DFT results

Q: What does rev-vdW-DF2//r2SCAN+rVV10 give for HCOOH adsorbed at the hydroxylated (111) facet of bixbyite-structured In2O3 bearing 3.4 bridging OH groups per nm² (coverage 0.56 per nm², reacted: split into CHO2 (on In) and H (on O), 1 O-H bond opened) (remark: not checked against measurements; other products may be lower)?
A: The reactive adsorption energy from the gas (negative if exothermic) is -1.40 eV.

Task: estimate the r2SCAN+rVV10 result for AlEt3 adsorbed on W(110), with half a layer of O in threefold hollows (2×1) (coverage 0.88 per nm², reacted: split into AlC4H10 (on O) and C2H5 (on W), 1 Al-C bond opened) (remark: not checked against measurements; counts from the monomer, though the vapour can be largely dimers; other products may be lower).
Answer: reactive adsorption energy from the gas (negative if exothermic) -2.75 eV

Q: What does ωB97M-V//r2SCAN+rVV10 give for SiMe3Cl adsorbed on bare tetragonal SrTiO3(001), SrO-ended (coverage 0.83 per nm², reacted: split into SiC3H9 (on O) and Cl (on Sr), 1 Si-Cl bond opened) (remark: not checked against measurements; the real surface's reconstruction is left out; other products may be lower)?
A: The reactive adsorption energy from the gas (negative if exothermic) is -2.89 eV.

Q: What does ωB97M-V//r2SCAN+rVV10 give for tBuOH adsorbed on bare monoclinic ZrO2(-111) (coverage 0.75 per nm², reacted: split into C4H9O (on Zr) and H (on O), 1 O-H bond opened) (remark: other products may be lower)?
A: The reactive adsorption energy from the gas (negative if exothermic) is -1.67 eV.

Q: What does rev-vdW-DF2 give for Si2Cl6 adsorbed on bare θ-TaN(0001), ending in Ta (coverage 1.12 per nm², reacted: split into Si2 (on Ta) and 6 × Cl (on Ta), 6 Si-Cl bonds opened) (remark: the same calculation in r2SCAN+rVV10 missed its lab check; the surface is metastable, as it has a lower form; other products may be lower)?
A: The reactive adsorption energy from the gas (negative if exothermic) is -10.32 eV.

Task: estimate the vdW-DF2 result for MoO2Cl2 adsorbed on bare Ru(10-10) (coverage 1.09 per nm², reacted: split into MoO2Cl (on Ru) and Cl (on Ru), 1 Mo-Cl bond opened) (remark: the same calculation in r2SCAN+rVV10 missed its lab check; other products may be lower).
Answer: reactive adsorption energy from the gas (negative if exothermic) -3.14 eV

Q: What does rev-vdW-DF2//r2SCAN+rVV10 give for HCOOH/β-Si3N4(0001) (clean surface) (coverage 0.67 per nm², reacted: split into OH (on Si) and CHO (on N and Si), 1 C-O bond opened) (remark: not checked against measurements; the surface is metastable, as it has a lower form; other products may be lower)?
A: The reactive adsorption energy from the gas (negative if exothermic) is -5.54 eV.

Task: estimate the rev-vdW-DF2 result for SiH3(NMe2) adsorbed on bare TiC(100) (coverage 0.82 per nm², reacted: split into SiC2H8N (on C and Ti) and H (on C), 1 Si-H bond opened) (remark: the same calculation in r2SCAN+rVV10 missed its lab check; other products may be lower).
Answer: reactive adsorption energy from the gas (negative if exothermic) -2.43 eV